First-principles data

Compound  Space group  Case  Method  Remark  Result
monoclinic HfO2  -  complex formed by O-site C and Hf-site Ta (CO–TaHf), charge 0, spin 1/2, on the O site with 4 Hf at a mean 2.20 Å, about C1 symmetry, nucleus: Hf with 6 O at 2.03 to 2.29 Å and 1 C at 2.25 Å, 2.25 Å from the atom with the most spin  DD-PBE0 on HSE06 geometries  this charge is never the stable one  net spin on the atom (in its Voronoi cell) 0.024 electrons
4H-SiC  P63mc, hexagonal  complex formed by Si-site vanadium and H in an interstitial position, 4H polytype, charge +1, spin 1/2, on the quasi-cubic site of Si, about C1 symmetry, nucleus: Si with 4 C at 1.85 to 1.95 Å and 1 V at 2.58 Å, 2.58 Å from the atom with the most spin  DD-PBE0 on HSE06 geometries  -  net spin on the atom (in its Voronoi cell) 0.010 electrons
α-Al2O3  R-3c, rhombohedral  complex formed by Al-site Ga and Cu in an interstitial position (Ga_Al–Cu_i), charge +3, spin 1, about C1 symmetry, nucleus: Cu with 6 O at 1.90 to 1.92 Å and 1 Al at 2.28 Å, part of the defect and with the most spin  DD-PBE0 on HSE06 geometries  -  net spin on the atom (in its Voronoi cell) 1.045 electrons
diamond cubic Si  Fd-3m, cubic  Bi–vacancy pair (E center) (BiSi–VSi), charge -1, spin 1, about C3v symmetry, nucleus: Bi with 3 Si at 2.71 Å, part of the defect, 3.27 Å from the atom with the most spin  DD-PBE0 on HSE06 geometries  -  net spin on the atom (in its Voronoi cell) 0.017 electrons
cubic InP  F-43m, cubic  In-site Na (NaIn), charge -1, spin 1/2, about C3v symmetry, nucleus: In with 4 P at 2.55 to 2.57 Å, 2.56 Å from the atom with the most spin, mean of 3 alike  r2SCAN on HSE06 geometries  -  net spin on the atom (in its Voronoi cell) -0.005 electrons
zinc-blende SiGe  F-43m  vanadium (V, which isn't a vacancy) on Si's site, an ordered alloy, charge -1, spin 1, about Td symmetry, nucleus: V with 4 Ge at 2.47 Å, part of the defect and with the most spin  r2SCAN on HSE06 geometries  -  net spin on the atom (in its Voronoi cell) 2.195 electrons
HfSiO4  I41/amd, tetragonal  complex formed by Si-site B and H in an interstitial position (B_Si–H_i), charge +1, spin 1/2, about C1 symmetry, nucleus: Hf with 8 O at 2.05 to 2.33 Å, 2.33 Å from the atom with the most spin  PBEsol on HSE06 geometries  -  net spin on the atom (in its Voronoi cell) -0.006 electrons
cubic GaP  -  complex formed by Ga-site Mg and a P-site vacancy (MgGa–VP), charge -1, spin 1/2, about Cs symmetry, nucleus: Ga with 3 P at 2.38 to 2.46 Å, 3.62 Å from the atom with the most spin, mean of 2 alike  HSE06  -  net spin on the atom (in its Voronoi cell) 0.064 electrons; net s spin on the atom (in its PAW sphere) 0.022 electrons; net p spin on the atom (in its PAW sphere) 0.020 electrons; net d spin on the atom (in its PAW sphere) 0.006 electrons
ordered Hf0.5Zr0.5O2  Pc, monoclinic  complex formed by O-site F and Hf-site Ti (FO–TiHf), polar orthorhombic phase, Hf and Zr in alternate (001) planes, charge -1, spin 1, on the O site with 2 Hf and 1 Zr at a mean 2.11 Å, about C1 symmetry, nucleus: Ti with 6 O at 2.16 to 2.40 Å and 1 F at 2.19 Å, part of the defect and with the most spin  HSE06  -  net spin on the atom (in its Voronoi cell) 1.650 electrons; net s spin on the atom (in its PAW sphere) 0.007 electrons; net p spin on the atom (in its PAW sphere) 0.010 electrons; net d spin on the atom (in its PAW sphere) 1.558 electrons
tetragonal rutile SnO2  -  Sn-site Tc (TcSn), charge +1, spin 1, about C2h symmetry, nucleus: Sn with 6 O at 2.05 to 2.14 Å, 3.73 Å from the atom with the most spin, mean of 4 alike  HSE06  -  net spin on the atom (in its Voronoi cell) 0.003 electrons; net s spin on the atom (in its PAW sphere) 0.002 electrons; net p spin on the atom (in its PAW sphere) 0.002 electrons; net d spin on the atom (in its PAW sphere) 0.002 electrons